{"compound": "FePd4Ni4", "space_group": "#12", "system": "+2% biaxial strain in the (100) plane, other dimensions held", "method": "HSE06", "theoretical bandgap energy [eV]": 0.00}
{"compound": "InAl3STe5", "space_group": "#8", "system": "on the lattice of InSb3STe5", "method": "HSE06", "theoretical bandgap energy [eV]": 1.39}
{"compound": "Li3VTe4", "space_group": "#215", "method": "PBEsol", "theoretical bandgap energy [eV]": 0.84}
{"compound": "C2H8CdN2O4Te2", "space_group": "#14", "system": "at 8 GPa", "method": "revM11", "theoretical bandgap energy [eV]": 8.10}
{"compound": "PtIrCu2Al6", "space_group": "P3m1", "method": "PBEsol", "theoretical bandgap energy [eV]": 0.00}
{"compound": "CsSbTe2", "space_group": "R3m", "method": "r²SCAN+D3(BJ)", "theoretical bandgap energy [eV]": 0.87}
{"compound": "V4Mo3Ni", "space_group": "#123", "method": "r²SCAN", "theoretical bandgap energy [eV]": 0.00}
{"compound": "tin telluride (SnTe)", "space_group": "#62", "system": "+2.4% biaxial strain in the (100) plane", "method": "HSE06", "theoretical bandgap energy [eV]": 0.96, "observed": "unstrained SnTe (NaCl type, Fm-3m): band gap = 0.18 eV (300 K)"}
{"compound": "TaNi", "space_group": "#62", "method": "PBEsol+DMFT", "theoretical bandgap energy [eV]": 0.00}
{"compound": "Sr2HfNiO6", "space_group": "#123", "system": "-0.75% biaxial strain in the (110) plane", "method": "r²SCAN", "theoretical bandgap energy [eV]": 0.00}
{"compound": "cubic barium disilicide", "system": "+1.2% biaxial strain in the (001) plane", "method": "LDA", "theoretical bandgap energy [eV]": 0.00, "observed": "unstrained BaSi2 (orthorhombic BaSi2 type, Pnma): band gap = 1.3 eV (300 K, indirect)"}
{"compound": "CrPt2In", "space_group": "#123", "system": "+2.4% biaxial strain in the (001) plane", "method": "HSE06", "theoretical bandgap energy [eV]": 0.00}
{"compound": "C2HgN2", "space_group": "#122", "method": "MN12-SX", "theoretical bandgap energy [eV]": 6.43}
{"compound": "tantalum pentoxide (Ta2O5)", "space_group": "#12", "method": "HSE06", "theoretical bandgap energy [eV]": 4.73, "observed": "Ta2O5 (phase not stated): band gap = 3.85 eV (crystalline)"}
{"compound": "K3NbSe2Te2", "space_group": "#42", "method": "optB88-vdW", "theoretical bandgap energy [eV]": 1.22}
{"compound": "LaCuOS", "space_group": "P4/nmm", "system": "on the lattice of LaCuOSe", "method": "GW (G0W0 from HSE06)", "theoretical bandgap energy [eV]": 2.64, "observed": "unstrained LaCuOS (tetragonal, P4/nmm): band gap = 3.14 eV (direct)"}